First-principles data

wurtzite AlN with Sr on 12.5% of the cation sites and Ti on 12.5% of the cation sites, stress-free, one quasi-random Al36Sr6Ti6N48 cell
functional: r2SCAN
static dielectric tensor component ε11 = ε22 at constant strain (3 ∥ c): 10.31
c-axis static dielectric constant, strain-clamped: 11.96

OH-terminated amorphous InGaZnO4 (6.9 OH nm⁻²), surface Ga atom (bonded to 3 O, and to Br of the adsorbate; 1.1 Å below the adsorbate-free surface's top heavy atom) beside reacted HBr (split into Br (on Ga) and H (on O)), at a coverage of 0.86/nm²
functional: HSE06 ΔSCF on r²SCAN+rVV10 geometries
remark: its lab check passed, but had no case like this; one small patch, and a learned potential made the glass; the surface is metastable, as it has a lower form; other products may be lower
Ga 2p3/2 core-level shift with respect to the substrate line: 0.74 eV